Computed values

With DFT-PBEsol, we obtain for Feᵢ in GaN (net charge: +1, number of unpaired electrons: 3) a nearest-neighbor Fe–N distance (2 N atoms) of 2.06 Å, a Fe–N stretching force constant for the 2 nearest N neighbors of 5.7 eV/Å², a Fe–N distance (3rd nearest N atom) of 2.08 Å, a spring constant for stretching between iron and the 3rd closest nitrogen atom of 5.7 eV/Å², a nearest-neighbor Fe–Ga distance (3 Ga atoms) of 2.30 Å and a Fe–Ga stretching force constant for the 3 nearest Ga neighbors of 8.6 eV/Å².